DFT results

We ran PBEsol on tetragonal CdSn₄Se₅ [I4/m, No. 87] and found that its bulk modulus B is 55 GPa.

When Rb2PuO2Br4 [C2/m] is calculated with r2SCAN, the largest on-site spin moment is 2.487 μ_B.